Calculated properties

r2SCAN+D3(BJ) predicts that N (nitrogen) (Pa-3, No. 205) has a median optical excitation energy of 12.15 eV.

r²SCAN predicts that InNbP2O8 (C2/m) has a median optical excitation energy of 6.568 eV.